borophosphosilicate glass with a 3:2:14 molar ratio of boron to phosphorus to silicon (model composition Si28B6P4O75), reaction P=O + NH3 → P(NH2)-OH of one molecule with one P=O bond, at one 1.46 Å bond picked for a low product, with the attacked P bonded to 4 O, and the double bond's O to 1 P, with the molecule beside it, before it reacts | r2SCAN+rVV10 (remark: the glass is a bond-switching model; other bonds change too) | attacked-P Bader charge 3.78 e | Bader charge on the O atom of the double bond -1.48 e | QTAIM charge of the molecule's N atom -1.42 e | partial charge (Bader) on the transferred H 0.51 e
otherwise clean Si(001)-2×1, strained by +3.0% in its plane, reaction SiH2Cl* → SiH2* + Cl* (decomposition of an adsorbed fragment; the group's Cl moves to a surface Si atom that is three or more bonds from its site, and its Si atom bonds to a surface Si atom that is two bonds from its site) at the two atoms of one dimer (Si-SiH2Cl and Si-Cl), 2.51 nm² cell | rev-vdW-DF2//r2SCAN+rVV10 (remark: not checked against measurements; a bare dimer is flat rather than buckled in some state; on this stretched face a flat dimer may be lower) | ΔE to the best-site product found -0.70 eV
bare Mo(110) versus amorphous HfO2 with 6.7 F per nm², initial uptake of MoF6 with no inhibitor, precursor at 10 Pa | transition-state theory on rev-vdW-DF2//r2SCAN+rVV10 (no better than guessing on published processes) (remark: this method missed its lab check on sticking probabilities; first steps on ideal surfaces, not a film's selectivity; one patch of a glass that a learned potential made; the slab has a lower form; this approach missed its lab check on selectivity; uptake on Mo(110) may be too high) | log10 of the uptake rate on Mo(110) over that on fluorinated HfO2 (250 °C) 0.2
the reaction NbI* → Nb* + I* on Si-terminated NbSi2(10-12) | harmonic transition-state theory on r2SCAN+rVV10//rev-vdW-DF2 (remark: the same calculation in rev-vdW-DF2 missed its lab check on barriers; the surface itself rearranges) | 300 °C reverse rate constant per site at unit coverages, log10(k/s⁻¹) 9.2
Mo(N(CH3)2)4 adsorbed on Mo(111) | rev-vdW-DF2 | change in zero-point vibrational energy (ZPVE) upon adsorption 0.07 eV | Bader charge on the adsorbate (net) -0.76 e | work function change upon adsorption at one adsorbate per 1.55 nm² -0.79 eV | maximum harmonic vibrational wavenumber of the adsorbate 3155 cm⁻¹
a-InZnO (In:Zn = 1:1), O atom (bonded to 1 In and 2 Zn; 3.86 Å from the defect) at interstitial H (charge -1; as H on metal; nearest metals Zn at 1.7 Å, Zn at 1.8 Å, In at 2.2 Å, Zn at 3.3 Å and Zn at 3.3 Å) | DFT (r2SCAN) (remark: not checked against measurements; a learned potential made the glass; usually not the lowest form at this charge; includes a lasting rearrangement of the glass; without the cell's charged background, about 0.2 eV higher per unit of positive charge; with the core hole its sign may differ) | O 1s BE shift (initial state only) vs. mean O BE of the defect-free film -0.29 eV | O 1s binding energy shift without final-state effects, relative to the same atom in the absence of the defect -0.12 eV
the aqueous conversion of [Ca(C4H4O6)(H2O)5] (dodecahedral, singlet, ligand bound by 2 alcohol OH and 1 carboxyl O, protonated at coordinated alcohol O ×2) to [Ca(C4H4O6)(H2O)6] (capped square antiprismatic, singlet, ligand bound by 2 alcohol OH and 1 carboxyl O, protonated at coordinated alcohol O ×2), balanced by liquid water; ligand, in any protonation state: L-tartrate | PBE0-D3(BJ)/SMD//B3LYP-D4 with no outer waters (remark: not checked against measurements) | Gibbs energy change under standard-state conditions at 25 °C 17.2 kJ/mol
HCN* → CN* + H* on Ni/Si-terminated NiSi(111) | r2SCAN+rVV10//rev-vdW-DF2 (remark: not checked against measurements) | reaction energy at infinite separation of the adsorbed species 0.58 eV
the gas-phase reaction CH3NH2 → CH2NH + H2 | PBE0-D3(BJ) (remark: the same calculation in ωB97M-V missed its lab check on main-group barriers) | one-step enthalpy of activation, 298 K 418.6 kJ/mol | activation entropy of an individual reaction step at 298 K and 1 bar 1 J/(mol K)
amorphous Al2O3 surface bearing 7.2 OH groups per nm², reaction Ru(tmm)(CO)3 → Ru(tmm)(CO)2* + CO (Ru(tmm)(CO)3 = tricarbonyl(trimethylenemethane)ruthenium) at a full inhibitor layer of (dimethylamino)trimethylsilane (bound by SiMe3(NMe2) + H* → SiC3H9* + C2H7N; 2.7 per nm²), less one molecule per cell,, 1.11 nm² cell | optB88-vdW//r2SCAN+rVV10 (remark: not checked against measurements; one patch of a glass that a learned potential made; the slab has a lower form) | ΔE‡ relative to the separated reactants 0.74 eV | activation barrier from the adsorbed state 1.69 eV | E_TS(inhibited) − E_TS(uninhibited), each at its best site 0.17 eV | reaction energy from the separated reactants to the adsorbed products 0.73 eV | E(separated products) − E(separated reactants) 0.86 eV
HN(CH3)2 adsorbed on the Ir (111) facet | detailed balance with unit sticking on optB88-vdW//rev-vdW-DF2 (remark: the same calculation in rev-vdW-DF2 missed its lab check on binding energies) | log₁₀ of the desorption rate coefficient in s⁻¹ at 200 °C 1.6 | log₁₀ of the desorption rate coefficient in s⁻¹ at 300 °C 4.3 | log₁₀ of the desorption rate coefficient in s⁻¹ at 400 °C 6.2
trigonally bonded (sp²) a-BN, one Ar atom, at one cell's bottleneck, in a ring of 9 B and 9 N atoms, centred 2.13 Å from the nearest atom of the undisturbed glass, closest contact Ar to N 2.53 Å | transition-state theory on r2SCAN+rVV10 (remark: not checked against measurements; the glass is a bond-switching model; bonds of the glass change; uncertain by an order of magnitude or more; a real film may be far more permeable) | log₁₀[P/(mol m⁻¹ s⁻¹ Pa⁻¹)] (that cell, dilute gas, 25 °C) -40.2 | log₁₀[P/(mol m⁻¹ s⁻¹ Pa⁻¹)] (that cell, dilute gas, 200 °C) -30.6 | log₁₀[P/(mol m⁻¹ s⁻¹ Pa⁻¹)] (that cell, dilute gas, 400 °C) -25.7
Co(CO)(NO)* → Co(NO)* + CO* on Co/Si-terminated CoSi2(110) | harmonic transition-state theory on rev-vdW-DF2 (remark: this method missed its lab check on barriers; the surface itself rearranges; the saddle is mainly another motion than the bond's breaking) | 200 °C forward rate constant, log10(k/s⁻¹) 11.1 | 300 °C forward rate constant, log10(k/s⁻¹) 11.3 | 400 °C forward rate constant, log10(k/s⁻¹) 11.4 | 300 °C reverse rate constant per site at unit coverages, log10(k/s⁻¹) 5.7
non-crystalline Hf2Si2O5N2, reaction Si-N + HF → Si-F + H-N of one molecule with one Si-N bond, at one 1.69 Å bond picked for a low transition state, with the attacked Si bonded to 3 O and 1 N, and the leaving N to 1 Si and 3 Hf at angles of 95°, 97° and 138° to the bond | r2SCAN+rVV10 (remark: this method missed its lab check on reaction energies; a learned potential made the glass; other bonds change too; the search is unsure in glasses with a metal; the molecule falls apart with no barrier; the attacked bond doesn't fully break) | ΔG_rxn (25 °C, each gas at 1 bar) -0.60 eV | ΔG_rxn (400 °C, each gas at 1 bar) -0.02 eV | ΔG_rxn (900 °C, each gas at 1 bar) 0.71 eV
low-density non-crystalline InGaZnO4 (mass density 5.53 g/cm³), Zn atom (bonded to 5 O; 3.50 Å from the defect) at an O vacancy holding one H (charge +1; as H on metal; the missing O was bonded to 2 In, 1 Ga and 1 Zn; nearest metals Ga at 1.8 Å, In at 2.2 Å, In at 2.6 Å, Zn at 3.6 Å and Zn at 3.7 Å) | DFT (r2SCAN) (remark: such values missed their lab check; a learned potential made the glass; includes a lasting rearrangement of the glass; the sign means little, as η is near 1) | ⁶⁷Zn quadrupole coupling constant (C_Q) -18.3 MHz | η (EFG) 0.93
α-gallium nitride, potassium-for-gallium substitution (K_Ga), charge -2, no free-carrier scattering, 1e20 defects/cm³ | HSE06 (partly with r2SCAN force constants) + T-matrix and Boltzmann transport (remark: the same calculation in r2SCAN missed its lab check on dopants that give free carriers; the defect's scattering is probably a little low) | κ_L (⊥ c, 300 K) 100 W m-1 K-1 | c-axis lattice thermal conductivity κ_L at 300 K 94.5 W m-1 K-1
Ge(100)-(2×1):H with one H per dimer atom, reaction Ge-H* + SiH3Me → Ge-SiH2Me* + H2 (SiH3Me = methylsilane), 1.28 nm² cell, gas at 10 Pa | transition-state theory on r2SCAN+rVV10 (remark: this method missed its lab check on sticking probabilities; other bonds change too) | Arrhenius activation energy of the surface reaction starting from the adsorbed state at 250 °C 1.69 eV | base-10 logarithm of the Arrhenius A factor for reaction from the adsorbed precursor state in s⁻¹ at 250 °C 11.7 | log10 of the surface reaction rate constant relative to the adsorbed state, k in s⁻¹, T = 250 °C -4.6 | log10 of the rate constant of the reverse reaction in s⁻¹ at 250 °C -8.0 | log10 of the reactive sticking probability at 250 °C -18.1
bilayer of a-Al2O3 on top of a-SiO2, O atom (bonded to 1 Si at 1.65 Å and 2 Al at 1.79 to 1.80 Å; 1.6 Å into the amorphous Al2O3 from the interface) in a stack | r2SCAN ΔSCF on HSE06 geometries (remark: atoms' shifts narrowly missed their lab check; one small model of the interface) | O 1s XPS peak shift towards higher binding energy from the average position inside the amorphous Al2O3 1.31 eV
Cl atom loss from gaseous CHCl3 to form CHCl2 | B2GP-PLYP-D3(BJ)//ωB97X-D3(BJ) (remark: not checked against measurements) | bond strength (BDE, 0 K) 3.05 eV
Co(0001) (clean surface), surface Co atom (bonded to 9 Co, and to N and Si of the adsorbate; 0.2 Å above the adsorbate-free surface's top heavy atom; one of 2 alike) beside reacted SiH(NMe2)3 (split into C6H18N3Si (on Co) and H (on Co)), coverage 1.19 per nm² | PBEsol ΔSCF on r2SCAN+rVV10 geometries (remark: its lab check passed, but had no case like this; its calibration, in a metal, may not carry over; other products may be lower; about the mean of a spin-split line) | Co 2p3/2 BE (vs. E_F, one-point calibration to experiment) 778.27 eV
gas-phase dissociation BH2(OEt)⁺ → BH(OEt) + H⁺ | ωB97M-V//ωB97X-D3(BJ) (remark: not checked against measurements) | ΔE of dissociation at 0 K 7.82 eV
zirconia (space group Pca2_1), interstitial cobalt (Co_i) | DD-RSH-CAM (remark: a lower state may be missing; less sure for a partly filled d or f shell; a charge may not be stable; the carriers may be the host's own; this method missed its lab check) | (+4/+3) transition level above the valence band 0.25 eV | (+4/+3) transition level below the conduction band 6.22 eV
gaseous RhCp(CO)(py), name: carbonyl(cyclopentadienyl)(pyridine)rhodium | binary-encounter-Bethe (BEB) theory on Hartree-Fock orbitals with an ωB97M-V threshold (remark: not checked against measurements; Hartree-Fock's electronic state may differ from DFT's) | Maxwellian-averaged ionization rate coefficient at an electron temperature of 2 eV 2e-15 m³/s | Maxwellian-averaged ionization rate coefficient at an electron temperature of 3 eV 1e-14 m³/s | Maxwellian-averaged ionization rate coefficient at an electron temperature of 5 eV 5e-14 m³/s | Maxwellian-averaged ionization rate coefficient at an electron temperature of 10 eV 2.3e-13 m³/s
Al0.83Sc0.17N, layered hexagonal, buckling suppressed by constraint, Lu dopant on 12.5% of cation sites, stress-free, one quasi-random Al34Sc8Lu6N48 cell | HSE06 on r2SCAN+rVV10 geometries (remark: not checked against measurements) | E_VBM − E_VBM(wurtzite), aligned at the anions 1.34 eV | conduction band edge position relative to the wurtzite conduction band edge, aligned at the anions -0.38 eV
In4AsP3 (space group P-43m), antimony-for-phosphorus substitution (Sb_P), an ordered alloy | r2SCAN+rVV10 | Bader charge on Sb for defect charge state q = 0 -0.57 e
hydrogen-terminated 4H-SiC(000-1) surface, reaction SiH4(g) + H* → SiH3* + H2(g) (exchange with a surface group; the molecule's Si atom gives one of its own H atoms to the leaving group, and takes the surface's) at a surface C atom, 0.98 nm² cell | r2SCAN+rVV10 (remark: an unconfirmed saddle) | vibrational zero-point contribution to the energy barrier from the adsorbed state -0.25 eV | ZPE contribution to the barrier height measured from the separated reactants -0.23 eV
cyclo[C(CH(CH3)2)CH(O)CHC(CH2)CHCH]* + O* → cyclo[C(C(CH3)2)CH(O)CHC(CH2)CHCH]* + OH* on Ru(0001) | rev-vdW-DF2 | C-H bond length in the transition state (breaking bond) 1.49 Å | H–O distance in the transition state, forming bond 1.10 Å | magnitude of the imaginary frequency at the transition state in the rigid-slab approximation 754 cm⁻¹ | net Bader charge of the adsorbate at the transition state -1.48 e | ZPVE correction to the forward barrier height -0.13 eV
gas-phase reaction Al(C2H5)2(hfac) → Al(CF2C(O)CHC(CF3)O)(C2H5) + CH3CH2F, hfac: hexafluoroacetylacetonate | rev-vdW-DF2//PBE0-D3(BJ) (remark: not checked against measurements) | molar reaction enthalpy at 298 K 97.3 kJ/mol
otherwise bare Si(001)-2×1 with one Ga atom paired with the first atom in its dimer, reaction Cl* + H* → HCl(g) (recombinative desorption) at neighbouring atoms of two dimers in one row (Si-Cl and Si-H), 2.36 nm² cell | r2SCAN+rVV10 | d(Cl–H) at the TS (bond formed) 1.41 Å | R(Si-H) in the transition-state geometry, bond broken 2.05 Å | R(Si-Cl) in the transition-state geometry, bond broken 2.86 Å | lower bound on the imaginary mode frequency at the first-order saddle point 182 cm⁻¹
face-centered cubic platinum, substitutional tungsten impurity (W_Pt) | RPBE (remark: the same calculation in PBEsol missed its lab check) | relaxation volume -0.3 Å³ | strain derivative of the formation energy under tensile biaxial strain in the (111) plane 3 meV/% | ∂E_form/∂ε for [100] uniaxial loading with free lateral relaxation, tensile strain positive 1 meV/%
θ-CuAl2(001) (Al-term.) + 1 F(ads) per cell, 144 Å² surface cell | LAK + Boltzmann transport (remark: the same calculation in r2SCAN missed its lab check on pure metals) | fraction of drift momentum lost in surface scattering, 1 - p (0 if specular) 0.277 | thickness-normalised excess resistivity Δρ·d for one surface of a thick film 5.61 μΩ cm nm | per-defect diffuse scattering cross section 14.1 Å² | Δ(ρd) at 1 defect/nm², relative to the clean surface 2.84 μΩ cm nm
gas-phase proton-transfer reaction SiH2I2 + HCl → SiH2ClI + HI | transition-state theory with Eckart tunneling on ωB97M-V//ωB97X-D3(BJ) (remark: this method missed its lab check on rates) | log10 of the reaction efficiency k/k_coll at 100 °C in the high-pressure limit -23.7 | log10 of the reaction efficiency k/k_coll at 200 °C in the high-pressure limit -19.4 | log10 of the reaction efficiency k/k_coll at 300 °C in the high-pressure limit -16.6 | log10 of the reaction efficiency k/k_coll at 400 °C in the high-pressure limit -14.6